First-principles data

Formula & Symmetry & System & Theory & Remark & Result \\
\hline
CaAg2Bi2 & Cmcm & - & DFT (r2SCAN) & - & magnetic moment 0.00 μB/atom \\
ZnRhY & Pnma, #62 & - & DFT (r2SCAN) & - & formation energy -0.75 eV/atom \\
NaKS$_{3}$ & Cmc2$_{1}$, #36 & - & DD-r²SCANH & - & excess of the least direct gap over the band gap by DD-r2SCANH 0.08 eV \\
YCaF$_{5}$ & C2/c, #15 & - & hybrid DFT (HSE06) & - & computed least direct gap 9.44 eV \\
GaZnLiSe$_{3}$ & Cm, #8 & - & r²SCAN+rVV10 & - & magnetic moment 0.00 μB/atom \\
Zr$_{4}$HfO & C2/c, #15 & (40$\bar{1}$) surface plane & DFT (r2SCAN) & - & work function 3.32 eV \\
PbCeV₂O₈ & I4̄ & - & r²SCAN+U & - & computed least direct gap 0.85 eV \\
RhRu$_{4}$FeTi$_{2}$B$_{2}$ & P2/m, #10 & (10$\bar{1}$) surface plane & DFT (r2SCAN) & - & adsorption energy of H by r2SCAN -0.989 eV \\
V$_{5}$Sr$_{2}$O$_{9}$ & P4/mmm, #123 & - & DFT (r2SCAN) & - & shear modulus 114 GPa; Young's modulus 284 GPa \\
Au4Ga & P21/m & - & DFT (r2SCAN) & - & magnetic moment 0.00 μB/atom \\
Bi$_{2}$SbSe$_{3}$ & P$\bar{3}$m1, #164 & (0001) surface plane & r²SCAN+D4 & - & surface energy 0.13 J/m2 \\
FeMnSiO$_{4}$ & Pnma, #62 & - & r²SCAN+U & - & bulk modulus 136 GPa \\
Bi2MgO5 & Pbca & Cu on Mg's site & the study of a defect in HSE06 (with r²SCAN's lattice and size correction) & - & defect's donor level by HSE06, below the conduction-band bottom 1.58 eV; defect's deepest level by HSE06, from the nearer band edge 0.21 eV \\
NiCu$_{2}$O$_{4}$ & C2/c, #15 & - & DFT (r2SCAN) & - & density 6.18 g/cm³; energy above competing phases 123 meV/atom; cohesive energy 4.11 eV/atom \\
LaBi3Te6 & R3m & - & r²SCAN+rVV10 & - & shear modulus 17 GPa; Young's modulus 44 GPa \\
Sc2HfSe4 & Cmmm & - & DFT (r2SCAN) & - & formation energy -1.77 eV/atom \\
AgMg$_{2}$Nd & Fm$\bar{3}$m, #225 & (311) surface plane & DFT (r2SCAN) & - & surface energy 0.86 J/m2 \\
YGe$_{64}$ & P$\bar{4}$3m, #215 & Ar$_{\mathrm{i}}$ center & DFT (r2SCAN) & with the framework broken & binding energy of one added Ar atom -3.46 eV \\
Al$_{2}$Au$_{3}$ & Pnma, #62 & V$_{\mathrm{Al}}^{×}$ center & DFT (r2SCAN) & - & change of the net moment by a vacancy 0.00 μB \\
Bi$_{2}$SmO$_{4}$Br & P4/mmm, #123 & Ag$_{\mathrm{Bi}}$ center & r²SCAN, against HSE06's band edges & 4f levels left out & defect's acceptor level, above the valence-band top 1.22 eV; defect's deepest level, from the nearer band edge 0.98 eV \\
InCo$_{5}$Sc$_{12}$ & Immm, #71 & - & DFT (r2SCAN) & - & elongation of the equilibrium shape 1.01; flatness of the equilibrium shape 1.113; share of the equilibrium shape on its main form of face 15 %; mean surface energy of the equilibrium shape 1.44 J/m²; formation energy of a 5 nm particle -0.025 eV per atom; sphericity of the equilibrium shape 0.97 \\
Mg5Au4Ge & P4/mmm & - & DFT (r2SCAN) & - & density 9.17 g/cm³; energy above competing phases 46 meV/atom; cohesive energy 3.11 eV/atom; states at Fermi level 0.26 per eV per atom \\
Ga$_{5}$Ni$_{2}$La & Immm, #71 & (103) surface plane & PET-MAD, on structures that it relaxed and DFT didn't & on (103), S next to La, H to La and Ni & barrier to splitting adsorbed H2S by a learned potential, which relaxed the structures 0.32 eV; transition-state energy for splitting H2S by a learned potential, which relaxed the structures -0.62 eV \\
Tl$_{4}$Sm$_{5}$ & P6$_{3}$/mcm, #193 & - & DFT (r2SCAN) & - & shear modulus 27 GPa; Young's modulus 69 GPa \\